First-principles data

r2SCAN run on SrLaZn2Si2 (P-3m1), (10-11) slab, terminated by a half-occupied layer of La, with Zn beneath finished: azimuthally averaged tensile surface stress = 0.4 N/m
r²SCAN+rVV10 run on BaMnSbF (P4/nmm), (102) surface, ending in MnF over Sb finished: vertical relaxation of surface fluorine (negative towards the centre of the slab) = -0.10 angstrom, vertical relaxation of surface manganese (negative towards the centre of the slab) = -0.33 angstrom
r2SCAN run on Ba2H3I (P-3m1), (10-10) slab, terminated by a half-occupied layer of HI, with BaH beneath, from the bulk band edges finished: IP = 4.65 eV
r2SCAN run on Al2Ge2O7 (C2/c), (11-1) slab, terminated by 2 O, with AlO beneath, from the bulk band edges finished: IP = 8.14 eV
r2SCAN run on thiospinel Ni2CoS4 (Fd-3m), Co_Ni + Ni_Co antisite pair, charge: 0 finished: energy required to interchange two atoms on nearby lattice sites = -0.06 eV
HSE06 run on AgNiF3 (Cmcm), (001) slab, AgF-terminated, with F beneath, from the bulk band edges finished: electron affinity (EA) = 3.55 eV
r²SCAN+U+rVV10 run on CoC2O4·2H2O (C2/c), (20-1) surface, ending in 2 H over O, from the bulk band edges finished: IP = 5.61 eV
r²SCAN+rVV10 run on Ba8Rh2Ir (C2/m) finished: centre-to-centre layer separation in the crystal = 7.47 angstrom, minimum interatomic separation between neighbouring layers = 4.34 angstrom